First-principles data

huntite-type TbGa₃(BO₃)₄ was studied in hybrid DFT (HSE06) (remark: 4f levels left out), where its calculated minimum direct band gap equals 7.02 eV.
Within hybrid DFT (HSE06), ordered MgSn₀.₅Ge₀.₅N₂ (Pmn2₁, No. 31) is found to have a calculated minimum direct band gap of 2.77 eV and a calculated band gap in the presence of spin-orbit coupling of 2.77 eV.
Within hybrid DFT (HSE06), Cu₂CdSiSe₂S₂ (C2, No. 5) is found to have a calculated minimum direct band gap of 1.88 eV and a calculated band gap in the presence of spin-orbit coupling of 1.85 eV.
Within hybrid DFT (HSE06), zircon-type ScAsO₄ (I4₁/amd, No. 141) is found to have a calculated minimum direct band gap of 6.02 eV.
Within hybrid DFT (HSE06), ordered AgGaSe₀.₅S₁.₅ (C2, No. 5) is found to have a calculated minimum direct band gap of 2.03 eV.
Within DFT (r2SCAN), Ag2HgGeTeSe3 (P1) is found to have a calculated minimum direct band gap of 0.42 eV.
In₂SiSe (I-42d, No. 122) was studied in hybrid DFT (HSE06), where its calculated minimum direct band gap equals 1.06 eV and its calculated band gap in the presence of spin-orbit coupling equals 0.99 eV.
BaMg2O3 (C2/m) was studied in hybrid DFT (HSE06), where its calculated minimum direct band gap equals 3.92 eV.
sodium neodymium palladium oxide (NaNdPdO₃) (C2/m, No. 12) was studied in hybrid DFT (HSE06) (remark: 4f levels left out), where its calculated minimum direct band gap equals 2.57 eV.
Within hybrid DFT (HSE06), sodium zinc antimonide (NaZnSb) (P6₃/mmc, No. 194) is found to have a calculated minimum direct band gap of 1.49 eV and a calculated band gap in the presence of spin-orbit coupling of 1.27 eV.
Within hybrid DFT (HSE06), magnesium indium selenide (MgIn₂Se₄) (R-3m, No. 166) is found to have a calculated minimum direct band gap of 1.22 eV and a calculated band gap in the presence of spin-orbit coupling of 1.08 eV.
Al₂SiTe (I-42d, No. 122) was studied in HSE06+D3, where its calculated minimum direct band gap equals 1.51 eV, its calculated band gap in the presence of spin-orbit coupling equals 1.39 eV, its volumetric mass density equals 3.43 g/cm^3 and its energy relative to competing phases equals 70 meV atom⁻¹.